DFT results

| Compound | Method | Interface energy [J/m²] |
|---|---|---|
| ZrOs in contact with diamond(001) | r2SCAN meta-GGA | 3.17 |
| Co<sub>2</sub>Si in contact with Si(111), with Sb segregation | r2SCAN meta-GGA | 0.26 |
| PtSn in contact with AlAs(001) | r2SCAN meta-GGA | 0.69 |
| RhIn in contact with AlN(000-1) | r2SCAN meta-GGA | 2.15 |
| Nb<sub>3</sub>Au in contact with ZnO(10-10) | r2SCAN meta-GGA | 0.65 |
| IrGa in contact with ZnO(000-1) | r2SCAN meta-GGA | 1.02 |
| PdGe in contact with GaN(0001) | r2SCAN meta-GGA | 1.47 |
| NbB<sub>2</sub> in contact with GaN(10-10) | r2SCAN meta-GGA | 1.57 |
| YS in contact with ZnS(001) | r2SCAN meta-GGA | -1.25 |
| ZrVSi in contact with CdSe(0001) | r2SCAN meta-GGA | -0.63 |
| VSi<sub>2</sub> in contact with InAlP<sub>2</sub>(001) | r2SCAN meta-GGA | 1.43 |
| YIn in contact with H-terminated diamond(001) | r2SCAN meta-GGA | 1.11 |
| Sc<sub>5</sub>Sn<sub>3</sub> in contact with AlN(0001) | r2SCAN meta-GGA | 1.32 |
| Ga in contact with BP(001) | r2SCAN meta-GGA | 0.92 |
| NbCr<sub>2</sub> in contact with F-terminated diamond(111) | r2SCAN meta-GGA | -2.94 |
| TiC in contact with GaN(10-10) | r2SCAN meta-GGA | 0.49 |